DFT results

Q: What does PBEsol on HSE06 geometries give for the Tc_{Al} defect in alpha-Al₂O₃ (charge 0, spin 1, about C1 symmetry, nucleus: Al with 6 O at 1.85 to 1.98 Å, 3.51 Å from the atom with the most spin) (remark: the isotropic part lacks core polarization)?
A: The a_iso(²⁷Al) is 7.41 MHz and the ²⁷Al anisotropic hyperfine constant b (A∥ = a + 2b) is 0.81 MHz.

Task: estimate the r2SCAN on HSE06 geometries result for a Mg_{Al}-Ca_{Al} pair in AlN (charge -1, spin 1/2, about Cs symmetry, nucleus: Al with 4 N at 1.88 to 1.90 Å, 3.22 Å from the atom with the most spin) (remark: the isotropic part lacks core polarization).
Answer: a_iso(²⁷Al) 1.12 MHz and ²⁷Al anisotropic hyperfine constant b (A∥ = a + 2b) 0.67 MHz